{"formula": "ZnCo2Cl6", "sg": "C2/c", "xc": "r2SCAN+U+rVV10", "mean spins with what they induce (Co) [μB]": 3}
{"formula": "Sr2Y2Sn2O", "sg": "I4/mmm", "xc": "r²SCAN", "states at the Fermi level per eV per atom of its element (Sr 4d)": 0.015, "states at the Fermi level per eV per atom of its element (Y 4d)": 0.090, "states at the Fermi level per eV per atom of its element (Sn 5s)": 0.003, "states at the Fermi level per eV per atom of its element (Sn 5p)": 0.092, "states at the Fermi level per eV per atom of its element (O 2p)": 0.008}